We ran PET-OMat-S (machine-learned potential) on Fe2Co5 (I4/mmm) and found that its lowest Γ-point phonon frequency excluding acoustic modes (imaginary reported as negative) is 80.51 1/cm.

We ran Stillinger-Weber (force field) on ordered HgTe0.25Se0.75 (P-43m) and found that its lowest Γ-point phonon frequency excluding acoustic modes (imaginary reported as negative) is 58.31 1/cm.

We ran r2SCAN+D3(BJ) on GeSi3O8 (C2/m) and found that its lowest Γ-point phonon frequency excluding acoustic modes (imaginary reported as negative) is 213.0 1/cm, its direction-averaged optical dielectric constant is 3.417 and its n∞ (orientational average) is 1.848.

We ran PBEsol on Fe3Ag (Pm-3m) and found that its lowest Γ-point phonon frequency excluding acoustic modes (imaginary reported as negative) is 148.0 1/cm.